Computed values

compound & space group & case & theory & E$_{vac}$ − E$_{VBM}$ [eV] & measured \\
\hline
rhombohedral ordered NaCl$_{0.5}$Br$_{0.5}$ & R$\bar{3}$m & (11$\bar{2}$0)-oriented surface, 15.9 Å thin film & PBE & 6.01 & - \\
tetragonal SnSi$_5$ & I$\bar{4}$m2 & (100)-oriented surface, H-terminated 7.9 Å slab & PBE & 4.49 & - \\
Cd2ZnS2Se & I-4m2 & (100) surface, 8.1 Å film & HSE06@PBE & 6.35 & - \\
orthorhombic ordered Si$_{0.5}$Ge$_{0.5}$ & Pnma & (001)-oriented surface, H-terminated 6.8 Å slab & rev-vdW-DF2 & 4.68 & - \\
GeSi2C2Sn & Cm & (010) surface, 6.9 Å film & r2SCAN+rVV10 & 4.94 & - \\
trigonal PbBr$_2$ (plumbous bromide) & P$\bar{3}$m1 & ultrathin sheet, 3-layer slab & rev-vdW-DF2 & 7.02 & - \\
diamond (carbon) & - & (111)-oriented surface, H-terminated 16.4 Å slab & PBE & 3.37 & - \\
monoclinic Ga$_3$PAsSb & Cm & (010)-oriented surface, 4.1 Å thin film & PBE & 5.16 & - \\
wurtzite ZnS & P63mc & (10-10) surface, 9.8 Å film & PBE & 5.95 & ZnS (phase not stated): ionisation energy 7.5 eV (photothreshold) \\
InAgTe2 & P-421m & (100) surface, 14.7 Å film & r2SCAN & 5.35 & - \\
tetragonal ordered Mg$_{0.8}$Cd$_{0.2}$S & I$\bar{4}$m2 & (100)-oriented surface, 4.0 Å thin film & r2SCAN+rVV10 & 6.48 & - \\
layered hexagonal aluminium nitride & P6$_3$/mmc & (0001)-oriented surface, 6.3 Å thin film & HSE06@PBE & 6.31 & AlN (P63mc): ionisation energy 9.5 eV (air-exposed epitaxial film, unchanged after sputter and anneal, synchrotron ARUPS) \\
P (elemental phosphorus) & - & ultrathin sheet, with +0.8% equibiaxial strain applied in the sheet plane & HSE06 & 5.51 & - \\
polar orthorhombic hafnium(IV) oxide & Pca2$_1$ & (100)-oriented surface, 10.4 Å thin film & PBEsol & 7.20 & - \\
brucite (MgH$_2$O$_2$) & - & ultrathin sheet, 1-layer & PBE+D3(BJ) & 4.53 & - \\
beta-lithium metagallate & - & (010)-oriented surface, 9.6 Å thin film & HSE06@PBE & 7.80 & - \\